Simulation summary

* AgCuSO4 (space group I-4): r²SCAN hole effective mass in the ab plane 2.4 m_0, m*_h,∥c 11 m_0
* CaBiNiO5 (space group P2_1/c): r2SCAN+U effective hole mass parallel to b 5.6 m_0, hole eff. mass (6° from c) 8.4 m_0, valence-band hole effective mass at an angle of 6° to the reciprocal axis a* 44 m_0